DFT results

Q: What does GGA-PBE give for CrMoNaS<sub>4</sub> in P2/m, no. 10 (remark: doubtful)?
A: The density is 3.545 g/cm^3, the average nearest-neighbor distance ⟨d<sub>NN</sub>⟩ is 2.461 angstrom, the unit cell dimension a is 5.754 angstrom, the cell length b is 3.394 angstrom, the length of lattice vector c is 7.418 angstrom and the conventional unit cell angle β is 104.7 deg.